Computed values

compound  symmetry  system  method  plasma energy of the free electrons [eV]
NaTcO$_{3}$  Pm-3m  -  r²SCAN, from the optical spectrum  4.28
Sr$_{4}$NiAu  Pmc2$_{1}$  -  r²SCAN, from the optical spectrum  2.16
KNb$_{3}$O$_{7}$  I-4m2  -  r²SCAN, from the optical spectrum  3.69
Sr$_{2}$TaTcO$_{6}$  Fm-3m  -  r²SCAN, from the optical spectrum  3.10
Pd5InSb  P4/mmm  wavelength: 633, thickness: 10  PBE, from the optical spectrum  3.31
HfTaB$_{4}$  P6/mmm  -  r²SCAN+rVV10, from the optical spectrum  7.46
LiHgI  Cmcm  -  r²SCAN+rVV10, from the optical spectrum  2.28
Sc$_{4}$Pd$_{3}$Pt  Im-3m  wavelength: 633, thickness: 10  PBEsol, from the optical spectrum  6.27
Zr$_{3}$Os$_{2}$Pt  P-3m1  -  r²SCAN, from the optical spectrum  4.30
CaMgTl  P-62m  -  r²SCAN, from the optical spectrum  4.05
SrCuSi  P-6m2  -  r²SCAN, from the optical spectrum  4.91
Mg$_{2}$CrB$_{6}$  P6/mmm  -  r²SCAN, from the optical spectrum  3.58
LiCaHg  Imm2  wavelength: 633, thickness: 10  PBEsol, from the optical spectrum  4.49
LaPd$_{2}$Si$_{2}$  I4/mmm  wavelength: 633, thickness: 10  PBEsol, from the optical spectrum  5.09
MgTe3  Im-3m  -  r²SCAN, from the optical spectrum  8.06
RaIrSb  P2$_{1}$3  wavelength: 633, thickness: 10  r²SCAN, from the optical spectrum  2.32